Simulation summary

[crystal optics for second-harmonic generation (r²SCAN's bands, shifted to HSE06's gap)] BP4O7N3 [Cc], wavelength: 1064: spatial walk-off in the optimum phase-matching direction for SHG of 1064 nm light = 2.5 deg, birefringence (λ = 1064 nm) = 0.086, shortest phase-matching SHG output wavelength = 196 nm